[PBEsol on r2SCAN+rVV10 geometries] isolated slab with 6 metal-atom layers built from bulk ferroelectric Pca21 ZrO2 in the (100) orientation, polar axis along c, each face with 1 × (2 N substituted for 3 O) per 26 Å² surface cell (remark: not checked against measurements): magnitude of the vacuum potential step across the slab = 0.00 eV